Calculated properties

MgZn<sub>3</sub>Te<sub>4</sub> in P-4m2, no. 115 | DFT (r2SCAN) | electron effective mass m* 0.13 m₀
SrAgAl in P-62m, no. 189, same cell size and shape as SrAgIn | r2SCAN+SOC | D(E) averaged from about 0.2 eV below to about 0.2 eV above E<sub>F</sub> 0.555 states/eV per atom
copper zinc germanium sulfide (Cu2ZnGeS4) in Ama2, No. 40 | r2SCAN+D3(BJ) (remark: doubtful: it includes the strain energy of another functional's geometry) | energy relative to the I-42m ordering 3.721 meV per atom
C<sub>2</sub>H<sub>9</sub>N<sub>4</sub>O<sub>4</sub>P in Cc, no. 9, at a pressure of 2 GPa | HSE06+BSE | binding energy of the first direct exciton 2.517 eV | E<sub>X</sub> (lowest bright state) 5.010 eV | refractive index at 589 nm including excitonic effects 1.766